Computed values

trigonal SnDyCsBr6 [P312] by r2SCAN+rVV10 -> electron mass (in the ab plane) 1.3 m_e, electron mass (along c) 2.1 m_e
orthorhombic KSbNO3F3 [Pbca] by DFT-r2SCAN -> electron mass (along c) 3.7 m_e, electron mass (along a) 7.0 m_e
triclinic Ca2B8O15H2 [P-1] by DFT-r2SCAN -> electron mass (at 11° from c) 0.59 m_e, electron mass (at 10° from the normal to the ac plane) 0.66 m_e, electron mass (at 10° from a) 0.74 m_e
monoclinic TiGeSe6 [C2/m] by r2SCAN+rVV10 -> electron mass (along b) 0.16 m_e, electron mass (at 5° from c) 0.17 m_e, electron mass (at 5° from the normal to the bc plane) 1.7 m_e
monoclinic PdMgLi2O4 [P2/m] by DFT-r2SCAN -> electron mass (along b) 1.1 m_e, electron mass (at 5° from c) 1.4 m_e, electron mass (at 5° from the normal to the bc plane) 2.0 m_e
rhombohedral TmTb3Tl4S8 [R-3m] by r2SCAN+rVV10 -> electron mass (in the ab plane) 1.2 m_e, electron mass (along c) 0.70 m_e
orthorhombic CdBiNaO4 [Imma] by DFT-r2SCAN -> electron mass (along a) 0.37 m_e, electron mass (along c) 0.41 m_e, electron mass (along b) 0.49 m_e
triclinic Au2SCl2 [P-1] by r2SCAN+rVV10 -> electron mass (at 18° from [1−11]) 0.32 m_e, electron mass (at 2° from [1−1−1]) 1.1 m_e, electron mass (at 31° from [110]) 1.5 m_e
orthorhombic WNbCa2N5 [Cmc21] by DFT-r2SCAN -> electron mass (along a) 0.79 m_e, electron mass (along b) 2.4 m_e, electron mass (along c) 4.0 m_e
monoclinic FeCuNa2O4 [P2/m] by r2SCAN+U -> electron mass (along a) 0.84 m_e, electron mass (along b) 1.1 m_e
Li2CaMnI6 [R3] by r2SCAN+U+rVV10 -> electron mass (in the ab plane) 2.4 m_e, electron mass (along c) 6.3 m_e
monoclinic Ra2P2S6 [P21/c] by r2SCAN+rVV10 -> electron mass (at 9° from a) 0.83 m_e, electron mass (along b) 1.1 m_e, electron mass (at 9° from the normal to the ab plane) 1.3 m_e
trigonal V2ScK2RbO8 [P-3m1] by DFT-r2SCAN -> electron mass (in the ab plane) 1.2 m_e, electron mass (along c) 3.6 m_e
monoclinic Ta2MnCa2O8 [C2/c] by r2SCAN+U -> electron mass (at 15° from c) 2.7 m_e, electron mass (at 15° from the normal to the bc plane) 7.8 m_e, electron mass (along b) 45 m_e
monoclinic MgBiO2F [P21/m] by DFT-r2SCAN -> electron mass (along b) 0.75 m_e, electron mass (at 4° from [10−1]) 1.0 m_e, electron mass (at 27° from [101]) 3.0 m_e
triclinic Fe2CoKCl8 [P1] by r2SCAN+U+rVV10 -> electron mass (at 5° from the normal to the ac plane) 7.0 m_e, electron mass (at 3° from a) 17 m_e
Ag4P3Se4 [P-1] by DFT-r2SCAN -> electron mass (at 26° from [11−1]) 0.38 m_e, electron mass (at 17° from the normal to the ac plane) 0.42 m_e, electron mass (at 4° from [101]) 0.90 m_e
trigonal Ta2YK3O8 [P-3m1] by DFT-r2SCAN -> electron mass (in the ab plane) 0.50 m_e, electron mass (along c) 0.67 m_e
tetragonal TlKH2Cl4 [I422] by DFT-r2SCAN -> electron mass (in the ab plane) 0.64 m_e, electron mass (along c) 0.59 m_e
monoclinic C6H20N2O8P2 [P21/c] by r2SCAN+rVV10 -> electron mass (along a) 0.85 m_e, electron mass (normal to the ab plane) 2.5 m_e, electron mass (along b) 3.1 m_e
orthorhombic LaAs3O9 [Cmcm] by DFT-r2SCAN -> electron mass (along a) 0.36 m_e, electron mass (along c) 0.44 m_e, electron mass (along b) 0.48 m_e
Rb2NaMg2H7 [I4/mmm] by DFT-r2SCAN -> electron mass (in the ab plane) 0.60 m_e, electron mass (along c) 2.0 m_e
trigonal CdAt2 [P-3m1] by r2SCAN+rVV10 -> electron mass (in the ab plane) 0.14 m_e, electron mass (along c) 0.15 m_e
Cs2PbO2 [P-1] by r2SCAN+rVV10 -> electron mass (at 23° from [1−1−1]) 0.45 m_e, electron mass (at 15° from [101]) 1.0 m_e, electron mass (at 14° from [11−1]) 1.7 m_e